When P63mc GaN(0001)A on R-3m CdCl2(0001) is calculated with r2SCAN+rVV10 with HSE06 band edges, the valence band offset ΔE_v (positive if lower in CdCl₂) is 0.41 eV and the conduction band offset ΔE_c (positive if lower in CdCl₂) is -1.25 eV.
We ran r2SCAN+rVV10 with HSE06 band edges on cubic AlAs(110) on top of tetragonal InGaAs₂(100) [zincblende (110)], fit 3 (remark: this method missed its lab check) and found that its valence band offset ΔE_v (positive if lower in InGaAs₂) is -0.78 eV and its conduction band offset ΔE_c (positive if lower in InGaAs₂) is 0.64 eV.
We ran r2SCAN+rVV10 with HSE06 band edges on t-HfO₂(100) on top of monoclinic Bi₂Se₃O₁₀(100) and found that its valence band offset ΔE_v (positive if lower in Bi₂Se₃O₁₀) is 0.45 eV.
When GaSb(110) covered by HfNi₂Si₂ is calculated with DFT (r2SCAN), the interface energy E_int is 1.20 J/m^2.
We ran r2SCAN+rVV10 on trigonal Sc₂C(0001)/tetragonal NbP(101) and found that its work per unit area to separate the interface into two free surfaces is 4.19 J/m^2, its shortest interatomic distance across the interface is 2.51 Å and its Φ(Sc₂C) − Φ(NbP) is -1.33 eV.
When Pm-3m YMg(110) on Cmce P(010) is calculated with r2SCAN+rVV10, the shortest interatomic distance across the interface is 2.76 Å and the interface dipole Δ is -0.73 eV.
When B2 HoHg(100)/cubic ZrC(100) is calculated with r2SCAN+rVV10, the work per unit area to separate the interface into two free surfaces is 2.47 J/m^2, the shortest interatomic distance across the interface is 2.42 Å and the Φ(HoHg) − Φ(ZrC) is -0.57 eV.
When I41/amd Sn(110) on I4/mcm SrS2(112) is calculated with r2SCAN+rVV10 (remark: this method failed a lab check: work of separation), the work per unit area to separate the interface into two free surfaces is 0.60 J/m^2.
When the Zn₀.₇₅Mg₀.₂₅O/Zn₀.₆₂₅Mg₀.₃₇₅O heterojunction, strained to ZnO (0001) is calculated with HSE06 with spin–orbit coupling, the conduction band offset ΔE_c (positive if lower in Zn0.75Mg0.25O) is 0.183 eV, the calculated band gap of Zn0.75Mg0.25O is 3.037 eV and the calculated band gap of Zn0.625Mg0.375O is 3.341 eV.
When amorphous P₀.₇Hf₀.₃O₂.₃₅ on top of 4H-SiC is calculated with DFT (r2SCAN) (remark: a learned potential made the glass), the density ρ of the insulating film is 3.306 g cm⁻³ and the insulator's high-frequency relative permittivity ε_∞ is 2.277.
We ran dielectric-dependent PBE0 on amorphous Al₀.₈Zr₀.₂O₁.₆ on top of GaN (remark: a learned potential made the glass) and found that its calculated forbidden gap width of the dielectric is 6.919 eV.
When Si(111) covered by Ta₅Si₃, with segregated P is calculated with r2SCAN with HSE06 band edges (remark: this method failed its lab check), the Φ_Bn is 0.36 eV and the Φ_Bp is 0.76 eV.